First-principles data

## cubic NaSi2(001) surface [P4132], film thickness 8.0 Å
DFT-PBE results
remark: doubtful: it includes the strain energy of another functional's geometry
specific surface energy: 0.48 J/m²

## monoclinic Pd2GeSi(100) surface [P21], film thickness 14.8 Å
DFT (r2SCAN) results
remark: doubtful: it includes the strain energy of another functional's geometry
specific surface energy: 0.62 J/m²

## B2 NiAl(110) surface [Pm-3m], film thickness 8.1 Å
EAM (force field) results
specific surface energy: 1.88 J/m²

## orthorhombic GeSiO4(100) surface [Pmn21], film thickness 5.6 Å
DFT-PBE results
remark: doubtful: it includes the strain energy of another functional's geometry
specific surface energy: 0.83 J/m²

## rhombohedral B2NP(11-20) surface [R3m], film thickness 10.2 Å
revPBE results
remark: doubtful: it includes the strain energy of another functional's geometry
specific surface energy: 0.29 J/m²

## tetragonal ThSb2(100) surface [P4/nmm], film thickness 4.4 Å
DFT-PBEsol results
specific surface energy: 0.97 J/m²

## orthorhombic WMo2(001) surface [Fmmm], film thickness 6.7 Å
EAM (force field) results
specific surface energy: 2.06 J/m²

## TaCo2Ag [Fm-3m], (110) surface, 4.3 Å film
PET-OMat-S (machine-learned potential) results
specific surface energy: 1.72 J/m²

## orthorhombic ZrTiSi2(010) surface [Pmc21], film thickness 10.3 Å
DFT (LDA) results
remark: doubtful: it includes the strain energy of another functional's geometry
specific surface energy: 2.75 J/m²

## rhombohedral MgZnO2(10-10) surface [R-3m], film thickness 3.5 Å
PBE+D3 results
remark: doubtful: it includes the strain energy of another functional's geometry
specific surface energy: 1.80 J/m²

## rhombohedral AlCu(10-10) surface [R-3m], film thickness 4.0 Å
DFT-PBE results
remark: doubtful: it includes the strain energy of another functional's geometry
specific surface energy: 1.11 J/m²

## Cu(111) surface, film thickness 8.2 Å
DFT-PBE results
specific surface energy: 1.29 J/m²
measured: Cu (Fm-3m): mean surface energy 1.67 J/m² (solid-vapour, used for boundary data at 1065 C)